Density, by material and method

NaCl-type TbS: measured: 7.56 g/cm³ (NaCl type) | calculated: DFT (PBE) 7.41 g/cm³; r2SCAN meta-GGA 7.47 g/cm³
Yb3Ag2 (P4/mbm): measured: 8.56 g/cm³ (U3Si2 type, X-ray density, X-ray diffraction) | calculated: r2SCAN meta-GGA 9.19 g/cm³
HgI2-type ZnCl2: measured: 3.09 g/cm³ (β, calculated from lattice parameters) | calculated: r²SCAN+rVV10 3.2 g/cm³; PBE+D3(BJ) 3.141 g/cm³; r2SCAN meta-GGA 3.02 g/cm³; HSE06+D3 3.18 g/cm³; rev-vdW-DF2 3.12 g/cm³
ScB2C2 (Pbam): measured: 3.35 g/cm³ (from unit cell) | calculated: DFT (PBE) 3.25 g/cm³; r2SCAN meta-GGA 3.26 g/cm³